DFT results

rev-vdW-DF2//r²SCAN+rVV10 gives the reaction PH3(g) → PH2* + H* (dissociative adsorption; PH2 goes to the Ge atom and H to the Sn atom) at neighbouring atoms of two dimers in one row (bare Ge and bare Sn) on 2×1-reconstructed clean Ge(001) (2.56 nm² cell) (remark: r2SCAN+rVV10 missed its lab check on barriers) an activation barrier from the adsorbed state of 0.84 eV, a saddle-point energy relative to the separated reactants of 0.03 eV and an activation energy for the back reaction of 0.66 eV.

r2SCAN predicts that W self-diffusion along the Σ19 (116)[1-10] symmetric tilt grain boundary in bcc W (remark: this method missed its lab check; may depend on the cell's width) has an E_m of the W self-interstitial along [33-1] of 2.93 eV.

HSE06 on r²SCAN geometries predicts that a Zn atom (bonded to 4 O and 1 H; to 4 O without the defect; 2.14 Å from the defect) at interstitial H (charge -1; as H on metal; nearest metals Ga at 1.7 Å, Zn at 1.8 Å, Zn at 2.1 Å, Zn at 3.3 Å and Ga at 3.7 Å) in amorphous InGaZnO4 with a low mass density of 5.53 g cm⁻³ (remark: such values missed their lab check; a learned potential made the glass; usually not the lowest form at this charge; includes a lasting rearrangement of the glass) has a C_Q(⁶⁷Zn) of 15.7 MHz.

r²SCAN+rVV10 predicts that one Sb atom on free-standing monolayer 1H-WS2 with a vacancy of one W and all its six S neighbours (where it lands) has a Bader charge on the Sb atom of -0.40 e, a site-projected moment of Sb (Hirshfeld scheme) of 0.02 Bohr magnetons, a net magnetic moment (spin) of 1 Bohr magnetons and a shortest Sb–W interatomic distance of 2.96 Å.

transition-state theory on r²SCAN+rVV10 (no better than guessing on published processes) gives the initial uptake of Mo(C6H6)2 after the inhibitor acetic acid (100 Pa; a layer with a one-molecule gap in each cell wherever it stays) on bare TiN(100) vs. a-Al2O3, σ(OH) = 7.2 nm⁻² (precursor at 10 Pa) (remark: this method missed its lab check on sticking probabilities; first steps on ideal surfaces, not a film's selectivity; one patch of a glass that a learned potential made; the slab has a lower form; this approach missed its lab check on selectivity; uptake on Al2O3 is rough; uptake on TiN(100) is rough) a decimal log of the ratio of uptake rates on TiN(100) and on Al2O3 at 150 °C of -8.5, a decimal log of the ratio of uptake rates on TiN(100) and on Al2O3 at 250 °C of -6.7 and a decimal log of the ratio of uptake rates on TiN(100) and on Al2O3 at 350 °C of -5.8.

rev-vdW-DF2 predicts that the reaction Si3H8* + F* → SiH3SiH2SiH2* + HF* on Si-terminated tetragonal WSi2(112) (remark: not checked against measurements) has a surface reaction energy ΔE, each adsorbate in its own cell of 0.82 eV.

rev-vdW-DF2 predicts that the reaction CH3CHCH2* → CH2CHCH2* + H* on Mo(110) has a transition-state C–H bond length for the bond being broken of 1.54 Å, an abs(ν_imag) at the TS, rigid slab of 956 cm⁻¹, a Bader charge on the adsorbate in the transition state (net) of -0.88 e and a ZPE difference between transition state and initial state of -0.14 eV.

LAK on r²SCAN geometries predicts that SnO2 (P42/mnm) heavily doped with Br to 1.1×10²¹ cm⁻³ (2.08% substitution of O) (periodic array of neutral dopants, at the undoped r2SCAN lattice, site symmetry m, no spin-orbit coupling) (remark: not checked against measurements; another form is close in energy, and other methods may prefer it) has a band velocity at the Fermi surface normalized to the undoped band's (corrected for the dopant array's band folding) of 1, a Bloch character of the unfolded band at the Fermi energy of 95 %, a contribution of bromine orbitals to the band on the Fermi surface (FS) of 1.6 % and a contribution of the replaced host atom to the band at the Fermi surface before doping of 0.9 %.

rev-vdW-DF2 predicts that the reaction SiClF3* → SiClF2* + F* on Si-terminated MnP-type RhSi(011) (axes b < a < c) has a transition-state F–Si bond length for the bond being broken of 1.70 Å, an abs(ν_imag) at the TS, rigid slab of 154 cm⁻¹, a Bader charge on the adsorbate in the transition state (net) of -0.32 e and a ZPE difference between transition state and initial state of -0.03 eV.

PBE0-D3(BJ) predicts that the gas-phase reaction MoCp(allyl)(CO)2 + H2 → Mo(allyl)H(CO)2 + CpH (remark: not checked against measurements; the saddle lies below the separated products; oxidative addition wasn't searched) has a one-step activation enthalpy at 298 K relative to the separated reactants of 219.2 kJ/mol and an activation entropy at 298 K and 1 bar for a single step, relative to separated reactants of -104 J/(mol K).

transition-state theory with Eckart tunneling on PW6B95-D3(BJ)//ωB97X-D3(BJ) gives the gas-phase oxidative addition Rh(C2H4)(acac) + NH3 → RhH(C2H4)(acac)(NH2) (acac: acetylacetonate) (remark: the same calculation in ωB97M-V missed its lab check on rates; may be far slower at low pressure; the pair may be trapped as a complex) a log10 of the high-pressure-limit rate constant (cm³ molecule⁻¹ s⁻¹) at 100 °C of -15.9, a log10 of the high-pressure-limit rate constant (cm³ molecule⁻¹ s⁻¹) at 200 °C of -15.5, a log10 of the high-pressure-limit rate constant (cm³ molecule⁻¹ s⁻¹) at 300 °C of -15.1 and a log10 of the high-pressure-limit rate constant (cm³ molecule⁻¹ s⁻¹) at 400 °C of -14.8.

B2GP-PLYP-D3(BJ)//ωB97X-D3(BJ) predicts that gaseous GaH2Me (name: dihydrido(methyl)gallium) has an IP_vert of 10.38 eV.